1. Rh(001)/WO<sub>3</sub>(001) interface: r2SCAN+rVV10 with HSE06 band edges electron Schottky barrier 0.294 eV
2. SnS2 on HfNBr: r2SCAN+rVV10 areal binding energy 13.1 meV Å⁻², interfacial distance 3.46 Å, interfacial dipole shift 0.0471 eV
3. In0.25Al0.75As/Al0.3125Ga0.6875As0.625Sb0.375 on GaAs(001): HSE06 with spin–orbit coupling conduction band discontinuity ΔE<sub>c</sub> (positive if higher in the second layer) 0.152 eV, valence band discontinuity ΔE<sub>v</sub> (positive if higher in the first layer) -0.733 eV, theoretical E<sub>g</sub>(first layer) 1.79 eV, theoretical E<sub>g</sub>(second layer) 1.21 eV
4. La<sub>2</sub>TiO<sub>5</sub>(001) grown on Ge(110): r2SCAN+rVV10 interface separation energy 1.48 J/m2, smallest cross-interface atomic separation 1.91 Å, interface dipole (ID) -1.80 eV
5. Pd(111) grown on Hf<sub>3</sub>Ge<sub>2</sub>(110): r2SCAN+rVV10 interface separation energy 4.84 J/m2, smallest cross-interface atomic separation 2.31 Å, work function difference (film minus the substrate) 0.854 eV
6. Li(100) grown on Cr<sub>3</sub>C<sub>2</sub>(001): r2SCAN+rVV10 interface separation energy 2.17 J/m2, smallest cross-interface atomic separation 2.03 Å, work function difference (film minus the substrate) -1.20 eV
7. CaB<sub>2</sub>O<sub>4</sub>(001) grown on BAs(110): r2SCAN+rVV10 interface separation energy 0.428 J/m2, smallest cross-interface atomic separation 1.50 Å, interface dipole (ID) -1.74 eV
8. tetragonal YSi<sub>2</sub>(103) grown on NbP(103): r2SCAN+rVV10 interface separation energy 1.97 J/m2, smallest cross-interface atomic separation 2.30 Å, work function difference (film minus the substrate) -0.679 eV
9. copper(I) tetracyanoborate (space group P-43m): r²SCAN E<sub>f</sub> 0.21 eV/atom
10. Na(100) grown on Cr<sub>3</sub>C<sub>2</sub>(101): r2SCAN+rVV10 interface separation energy 1.16 J/m2, smallest cross-interface atomic separation 2.47 Å, work function difference (film minus the substrate) -1.82 eV
11. Ti<sub>5</sub>Si<sub>4</sub> (space group Pnma): r²SCAN theoretical density 4.30 g/cm³, decomposition energy ΔE<sub>d</sub> (compound minus competing phases) -17 meV/atom, cohesive energy (E<sub>coh</sub>) 5.49 eV/atom, Fermi-level density of states 0.52 per eV per atom; vs experiment: Ti5Si4 (tetragonal, P41212): density 4.25 g/cm³
12. hexagonal MoS<sub>2</sub>(0001) with a LaN(100) overlayer: r2SCAN+rVV10 with HSE06 band edges valence band discontinuity ΔE<sub>v</sub> (positive if higher in the film) 0.623 eV, conduction band discontinuity ΔE<sub>c</sub> (positive if higher in the film) -0.181 eV